| formula | system | theory | remark | result |
|---|---|---|---|---|
| amorphous HfO2 with 6.7 OH per nm² | C atom (bonded to 3 H and Ga; one of 3 alike) of intact adsorbed GaMe3, coverage 0.84 per nm² | r²SCAN ΔSCF on r²SCAN+rVV10 geometries | its lab check passed, but had no case like this; one small patch, and a learned potential made the glass | C 1s core ionization energy (relative to the vacuum level of the surface with no adsorbate, calibrated using one experimental peak) 287.47 eV |
| aqueous cleavage of the Sn-O bond of Sn(OH)3-OSn(OH)3 (a cluster model of SnO2) by oxalic acid | 3 further explicit waters, etchant at 1 mol/L, an alternative to the lowest path found, a path on which the metal first binds the new group | ωB97M-V/C-PCM//B3LYP-D4 | this method missed its lab check; rough, as a constrained structure stands in for a saddle; the metal has fewer neighbors than in many solids, so may react far more easily than its film; the metal may hold too few waters; ωB97M-V's barriers on metals are below measured ones; forms with a further bridge, which can be much lower, were left out | Gibbs energy of activation at 25 °C taken as the largest increase from the reactants or any preceding minimum 51.6 kJ/mol |
| SiO2 (amorphous, surface OH: 4.1 nm⁻²) | band of the rock of CH3 bonded to Si (the highest in wavenumber of 3 such; 2 modes per cell) at the reacting site after the step O-H* + SiMe3Cl → O-SiMe2Cl* + CH4, 1.5 nm² cell | r²SCAN+rVV10 | not checked against measurements; one small patch, and a learned potential made the glass; the product may have lower forms | absolute IR intensity A per cell (E-field perpendicular to the surface) 41 km/mol |
| amorphous InGaZnO4 of low density (5.24 g/cm³) | Ga atom (bonded to 4 O; 2.77 Å from the defect) at an O vacancy holding one H (charge -1; as H on metal; the missing O was bonded to 2 Ga and 1 Zn; nearest metals Ga at 1.8 Å, Zn at 2.0 Å, Ga at 2.8 Å, Zn at 3.1 Å and Zn at 3.6 Å) | r²SCAN | such values missed their lab check; a learned potential made the glass; it may ionize in a larger cell; metals trap two of the electrons, and in HSE06 such forms are almost never as stable as charge +1 | ⁷¹Ga C_Q 30.8 MHz; EFG asymmetry parameter η 0.74 |
| hydrogen-terminated silicon (100)-(2×1) with one hydrogen atom at each end of every dimer | band of the twist of CH2 bonded to two C (one mode per cell) at the reacting site after the step Si-H* + Si(nPr)(OMe)3 → Si-Si(nPr)(OMe)2* + MeOH, 1.2 nm² cell | PBEsol | not checked against measurements; the product may have lower forms; rough, from few k-points | IR intensity per cell summed over both in-plane directions 5.3 km/mol |
| NO/Mo(110) | - | rev-vdW-DF2 | this method missed its lab check | E_ads (negative if bound) -3.82 eV; formation energy relative to NH3(g), H2O(g) and H2(g) 0.39 eV |
| aqueous-phase ligand exchange between [Hf(OH)4(H2O)2] and C2H4O3 yielding [Hf(C2H2O3)(OH)2(H2O)3] + H2O | ligand, in any protonation state: glycolate | r²SCAN-D4/SMD//B3LYP-D4 with no outer waters | not checked against measurements, and ωB97M-V/SMD's mean absolute error on binding constants is 8.1 log units | decadic logarithm of K_eq at 25 °C 5.7 |
| gas-phase reaction SiMeF3 → SiF3 + Me | - | PBE0-D3(BJ) | - | BDE_298 414.7 kJ/mol; entropy of reaction at 298 K and 1 bar 163 J/(mol K) |